MoS3TaTe (space group P3m1, trigonal) / rVV10 / second-order elastic constant C44 9.51 GPa / largest atomic spin magnetic moment 0.278 Bohr magnetons / Poisson's ratio (Voigt–Reuss–Hill average) 0.298
β-InSe (space group P63/mmc), -1% uniaxial strain along [1-100] / PET-OMat-S+D3(BJ) (machine-learned potential) / softest optical mode frequency at q = 0 (negative if unstable) 16.77 1/cm